compound	space group	case	lab value	theory	remark	result
SnSiO4	P-421m	(100) surface, 6.8 Å film	-	HSE06+D3(BJ)-ATM	-	EA 5.21 eV
MoS₄W	Cm	nanosheet, 2L	-	PBE+D3(BJ)	doubtful	average electron effective mass 0.75 m₀
B1 scandium nitride	-	neutral Sc monovacancy, 32-atom supercell, Sc-rich conditions	-	PET-OMat-S (machine-learned potential)	-	E_f 8.93 eV
TaN	P63/mmc	(10-10) surface, 7.5 Å film	bulk TaN (ε, hexagonal, P-62m): band gap 0 eV (a metal, no gap)	r2SCAN+rVV10	-	theoretical E_gap 0.00 eV
tetragonal hafnia (100)	-	7.2 Å thick film	-	DFT-PBE	-	ionization potential 5.83 eV
NaRbS₃	Cmc2₁	-	-	MACE-MPA-0+D3(BJ) (machine-learned potential)	-	bulk modulus B_0 21 GPa
MnSe₂Zn (101̄0)	P3̄m1	6.5 Å thick film	-	DFT-PBEsol	-	average nearest-neighbor distance ⟨d_NN⟩ 2.600 Å; distance between the top and bottom atomic planes of the slab 5.401 Å; shortest interatomic distance 2.585 Å
CuPt-ordered GaInP₂	-	Si at the P position (next to 1 P), 1/14 substitution	-	DFT-PBEsol	-	unit-cell parameter a 3.967 Å; cell parameter along the c axis 20.11 Å; d_avg (doped site to nearest atom) 2.230 Å; volume change per atom 0.315 %
skippenite (Bi₂Se₂Te)	R3̄m	nanosheet, 1-layer	-	MACE-MPA-0+D3(BJ) (machine-learned potential)	-	energy of cleavage 0.39 J/m^2
AlGaSb₂	P4̄m2	-	-	DFT-PBEsol	-	unit-cell parameter a 4.343 Å; cell parameter along the c axis 6.139 Å; calculated density 4.879 g/cm3; average nearest-neighbor distance ⟨d_NN⟩ 2.656 Å; average distance between Ga and its 4 nearest neighbours 2.653 Å
AlGaPSb (112̄0)	R3m	6.3 Å thick film	-	DFT-r2SCAN	-	E_surf 0.66 J/m^2
Tl2BiSbTe4	P-1	Zn substituting for Tl, 1 in 8	-	PET-OMAD-S (machine-learned potential)	-	energy of substitution 0.79 eV
CNNbTa	Pm	-	-	DFT-PBE	-	density of states within about 0.4 eV of the Fermi energy 0.500 states/eV per atom
AgAl	P6̄m2	-	-	DFT-r2SCAN	-	density of states within about 0.2 eV of the Fermi energy 0.231 states/eV per atom; Fermi velocity averaged over the Fermi surface 10.40 10⁵ m/s
Cu2SeSO8	Amm2	-	-	HSE06+D3(BJ)	-	net magnetic moment μ 0.17 μB/atom
AgMg₂	I4/mmm	-	-	r2SCAN+D3(BJ)	doubtful: it includes the strain energy of another functional's geometry	formation enthalpy -0.16 eV/atom
NbO₅V (010)	Cm	9.2 Å thick film	-	r2SCAN+D3(BJ)-ATM	-	E_surf 0.81 J/m^2
Au₂GeSc₂Sn	P4̄m2	Zr at the Sc position (site 2 of 2), 1/8 substitution	-	r2SCAN+rVV10	doubtful	net spin magnetic moment per cell 0.280 Bohr magnetons; maximum site-projected spin moment 0.023 Bohr magnetons
3R-copper indium oxide (101̄0)	-	5.7 Å thick film	-	DFT (LDA)	-	vacuum work function 5.81 eV
alpha′-CoFe	-	neutral Co monovacancy, calculated in a cell of 32 atoms	-	DFT-PBEsol	-	mean outward NN displacement Δr around the defect -0.089 Å; maximum host-atom displacement 0.089 Å
AlAs₃GaIn (100)	Imm2	6.2 Å thick film	-	PBEsol+D3	doubtful: it includes the strain energy of another functional's geometry	E_surf 0.87 J/m^2
SiS2	P42/nmc	sheet, 4 layers	-	rSCAN	-	average electron effective mass 0.28 m₀
Bi₄GeSnTe₈	Cm	-	-	DFT (LDA)	doubtful: it includes the strain energy of another functional's geometry	formation enthalpy -0.19 eV/atom
Mo₂Nb₂W (0001)	R3̄m	13.8 Å thick film	-	DFT-PBEsol	-	average nearest-neighbor distance ⟨d_NN⟩ 2.659 Å; distance between the top and bottom atomic planes of the slab 12.31 Å; shortest interatomic distance 2.475 Å